First-principles data

WMo3S3Te5 [Cm] (+2.4% shear strain between [010] and [001]) was studied in optB88-vdW, where its electron band mass equals 0.65 m_0. Zn2Be2S3Se [P3m1] was studied in PBE, where its electron band mass equals 0.24 m_0. Sc3GaIn2N6 [Cm] was studied in PBE, where its electron band mass equals 0.28 m_0. Sr2HfTiO6 [Pmm2] (-3% biaxial strain in the (001) plane) was studied in r2SCAN (remark: doubtful), where its electron band mass equals 1.62 m_0. SnPI [Cm] (under +1.12% shear between [010] and [001]) was studied in LDA, where its electron band mass equals 0.24 m_0. VNb2TaO10 [Pm] (under 12 GPa pressure) was studied in LDA (remark: doubtful), where its electron band mass equals 2.09 m_0. Al2GaB3N6 [P3m1] (under +1.5% shear between [11-20] and [1-100]) was studied in mBJ, where its electron band mass equals 0.70 m_0. Within LAK, NbTaNa2O6 [Pmm2] (under 12 GPa pressure) (remark: doubtful) is found to have an electron band mass of 0.47 m_0. Within PBEsol, MgCdSe2 [Cm] (same cell size and shape as CdMnSe2) is found to have an electron band mass of 0.13 m_0. SnLiKN2 [P-4m2] (ε_biax = +1% in the (100) plane) was studied in AM05, where its electron band mass equals 0.21 m_0. K3HI2 [P4/mmm] (same cell size and shape as Rb3HI2) was studied in LDA, where its electron band mass equals 0.44 m_0. 8H-ZnS (+2% biaxial strain in (0001), no Poisson relaxation) was studied in PBEsol+D3(BJ), where its electron band mass equals 0.16 m_0. Experimentally, unstrained ZnS (hexagonal (C6v)) has an electron mass of 0.28 m_e (single crystal).